Calculations on strontium calcium oxide (SrCa2O3) (space group P-3m1) with r2SCAN yield a B0 of 108 GPa.
Calculations on Fm-3m cesium hexachloroplatinate (110) covered by Fm-3m gold(110) with r2SCAN+rVV10 yield a shortest interfacial contact distance of 2.49 Å and a dipole-induced potential shift at the interface of -0.200 eV.
With r2SCAN, we obtain for CuGe (space group Imma) a shear modulus μ of 44 GPa and a Young's modulus of 116 GPa.
With r2SCAN+rVV10, we obtain for P4/nmm Ba2OTe(001) covered by R-3m calcium cyanamide (01-12) a work of separation W_sep of 0.400 J/m2, a shortest interfacial contact distance of 3.14 Å and a dipole-induced potential shift at the interface of -0.111 eV.